Computed values

According to MACE-MPA-0 (machine-learned potential), Ga3Al4P6As (R3m) has a stiffness matrix element C44 of 37.63 GPa, an isotropic Poisson ratio (VRH) of 0.290, an empirical Vickers hardness estimate of 6.439 GPa, a longitudinal sound speed in the polycrystalline material of 6.673 km s⁻¹, a speed of sound (shear waves, polycrystal) of 3.628 km s⁻¹ and a Debye temperature derived from elastic moduli of 435.7 K. At the DFT (PBEsol) level, VCo7 (P-6m2) (remark: doubtful) shows a stiffness matrix element C13 of 133.4 GPa, a stiffness matrix element C33 of 476.1 GPa, a stiffness matrix element C44 of 113.6 GPa, a maximum site-projected spin moment of 1.489 Bohr magnetons, an isotropic Poisson ratio (VRH) of 0.283 and a longitudinal sound speed in the polycrystalline material of 6.680 km s⁻¹. According to HSEsol, Zr2CrMnCo2 (Cmcm) (-1.5% biaxial strain in the (100) plane) has a net magnetization of 0.83 μ_B/atom. According to r2SCAN meta-GGA, YZn2AlGa (P4/nmm) has a V/N of 18.0 A^3/atom.